Simulation summary

Q: What does r2SCAN+D3(BJ) give for ordered Si0.25Ge0.75S [Cm, no. 8]?
A: The ΔH_mix relative to SiS (Cmc21) and GeS (Cmc21) is -0.150 meV/atom.

Task: estimate the r2SCAN+D3(BJ) result for ordered Si0.5Ge0.5S [Cm, no. 8].
Answer: ΔH_mix relative to SiS (Cmc21) and GeS (Cmc21) 10.05 meV/atom